* beta-silicon nitride, As_N defect, charge -1, spin 1/2, on the N site with 3 Si at a mean 1.74 Å, about C1 symmetry, nucleus: N with 3 Si at 1.71 to 1.76 Å, 1.76 Å from the atom with the most spin: HSE06 (remark: this charge is never the stable one) principal ¹⁴N hyperfine value (smallest in size) 77.5 MHz, principal ¹⁴N hyperfine value (middle in size) 77.9 MHz, principal ¹⁴N hyperfine value (largest in size) 88.5 MHz, core-polarization part of the isotropic ¹⁴N hyperfine coupling -1.93 MHz
* wurtzite GaN (space group P63mc), Ge on Ga's site next to a vacancy of Ga, charge -1, spin 1/2, about Cs symmetry, nucleus: N with 3 Ga at 1.85 to 1.86 Å, 3.49 Å from the atom with the most spin, mean of 2 alike: HSE06 principal ¹⁴N hyperfine value (smallest in size) 1.49 MHz, principal ¹⁴N hyperfine value (middle in size) 1.51 MHz, principal ¹⁴N hyperfine value (largest in size) 5.65 MHz, core-polarization part of the isotropic ¹⁴N hyperfine coupling -1.30 MHz